Q: What does r²SCAN give for cesium lithium palladium fluoride (Cs2LiPdF6) (space group No. 12)?
A: The 300 K effective density of valence-band states NV is 1.2e+21 cm⁻³, the splitting between the top valence band and the next same-spin band is 1.46 eV and the absolute VBM↑–VBM↓ separation is 1.33 eV.

Q: What does r²SCAN+U give for copper fluoride (Cu2F3) (space group No. 2)?
A: The avg. Bader vol. (Cu) is 11.5 Å³ and the avg. Bader vol. (F) is 13.3 Å³.

Task: estimate the r²SCAN+U+rVV10 result for Na3In3VCl8 (space group R-3m).
Answer: m(V) 2.52 μ_B

Task: estimate the r²SCAN+rVV10 shifted to the HSE06 gap result for Ba3Nb2S9 (space group P21/c).
Answer: principal refractive index at 589 nm (33° from a) 2.91, n (E ∥ b, λ = 589 nm) 3.00 and 589 nm refractive index for polarization 40° off the c-axis 3.14

Task: estimate the r²SCAN result for Y4ScS5 (space group I4/mmm).
Answer: product of resistivity and electron mean free path along the least favourable axis 12.2 ×10⁻¹⁶ Ω m²

Q: What does r²SCAN give for MgPdCuSn intermetallic (space group No. 216)?
A: The mean atomic volume is 16.3 Å3/atom.

Q: What does r²SCAN give for tungsten nickel silicide (WNi2Si3) (space group No. 26)?
A: The mean interband ε″ (800–2500 nm) is 17.

Q: What does r²SCAN give for SrRhH5 (space group Pbcm)?
A: The CBM effective mass is 1.10 m_e.

Task: estimate the r²SCAN result for Sc3Zn3Ga2 intermetallic (space group No. 63).
Answer: ωp 2.77 eV, rms electron group velocity at EF 2.99 ×10⁵ m/s, bulk resistivity × electron mean free path 22.1 ×10⁻¹⁶ Ω m², ωp,min 2.29 eV, max. plasma freq. 3.26 eV and ρλ product along the best axis 16.3 ×10⁻¹⁶ Ω m²

Task: estimate the r²SCAN result for vanadium cobalt boride (VCoB3) (space group No. 63).
Answer: 11 component of the elastic stiffness tensor in Voigt notation 515 GPa, 12 component of the elastic stiffness tensor in Voigt notation 155 GPa, 13 component of the elastic stiffness tensor in Voigt notation 166 GPa, 22 component of the elastic stiffness tensor in Voigt notation 693 GPa, 23 component of the elastic stiffness tensor in Voigt notation 150 GPa and 33 component of the elastic stiffness tensor in Voigt notation 626 GPa

Task: estimate the r²SCAN result for niobium gallium carbide (Nb2GaC) (space group No. 160).
Answer: ε′(633 nm) 6.3 and imaginary permittivity ε″ at 633 nm 20

Task: estimate the r²SCAN+rVV10 result for RhAsS4 (space group No. 12).
Answer: mh* (∥ b) 0.88 m_e, effective hole mass mh parallel to [10−1] 1.5 m_e and effective hole mass along a direction tilted 25° from the normal to the a–b plane 3.6 m_e

Q: What does r²SCAN give for TiNbSi2Sb2 (space group No. 99)?
A: The ε′(633 nm) is 20 and the imaginary permittivity ε″ at 633 nm is 18.

Task: estimate the r²SCAN+rVV10 result for C4H21NO6 (space group P21/m).
Answer: 44 component of the elastic stiffness tensor in Voigt notation 10.2 GPa, 55 component of the elastic stiffness tensor in Voigt notation 4.8 GPa, 66 component of the elastic stiffness tensor in Voigt notation 5.7 GPa, 15 component of the elastic stiffness tensor in Voigt notation 2.6 GPa, 25 component of the elastic stiffness tensor in Voigt notation -0.8 GPa and 35 component of the elastic stiffness tensor in Voigt notation -0.8 GPa

Q: What does r²SCAN give for Ca6Cu2N (space group P21/c)?
A: The heat of formation is -0.32 eV atom⁻¹.

Q: What does r²SCAN+rVV10 give for strontium manganese antimonide (SrMnSb2) (space group No. 129)?
A: The density is 5.75 g/cm3.

Task: estimate the r²SCAN result for TlSnSbO6 (space group No. 102).
Answer: Eg (r2SCAN, no SOC) 0.70 eV

Task: estimate the r²SCAN result for Sc3Zr2 intermetallic (space group No. 15).
Answer: absorptive part of the interband relative permittivity at 0.5 eV 64, absorptive part of the interband relative permittivity at 0.75 eV 34, absorptive part of the interband relative permittivity at 1 eV 29, absorptive part of the interband relative permittivity at 1.25 eV 26, absorptive part of the interband relative permittivity at 1.5 eV 23 and absorptive part of the interband relative permittivity at 2 eV 25

Q: What does r²SCAN+rVV10 give for Cd3PI2Br (space group Pm)?
A: The Pugh's ratio B/G is 2.73, the vl is 2.51 km/s, the vt is 1.24 km/s, the average elastic wave velocity vm is 1.40 km/s, the Debye temperature is 128 K and the glass limit of κ_lat is 0.26 W/m·K.

Q: What does r²SCAN give for LaFeCN (space group No. 129)?
A: The m(Fe) is 2.17 μ_B, the m(C) is -0.06 μ_B and the m(N) is -0.05 μ_B.

Task: estimate the r²SCAN+U result for copper fluoride (CuF2) (space group No. 136).
Answer: distance between the nearest copper and fluorine atoms 1.88 Å

Task: estimate the r²SCAN result for CaPb3Cl4F4 (space group No. 99).
Answer: density-of-states mass of conduction electrons 0.53 m_e, conduction band effective density of states Nc at 300 K 9.6e+18 cm⁻³, E_CB2 − E_CB1 0.70 eV, mh* 1.3 m_e, density-of-states mass md* for holes 4.3 m_e and 300 K effective density of valence-band states NV 2.2e+20 cm⁻³

Task: estimate the r²SCAN result for the 193Ir Mössbauer spectrum of Ca2IrAuC (space group P4/mmm).
Answer: isomer shift (IS) at the Ir site relative to Ir metal 1.78 mm/s

Q: What does r²SCAN give for CdSO3 (space group No. 148)?
A: The Vzz(Cd) is -6.01 ×10²¹ V/m², the EFG asymmetry (Cd) is 0.58, the Vzz(S) is -21.4 ×10²¹ V/m², the EFG asymmetry (S) is 0.02, the absolute value of eQV_zz/h at the sulfur nucleus is 36.0 MHz and the max. NQR freq. (S) is 18.0 MHz.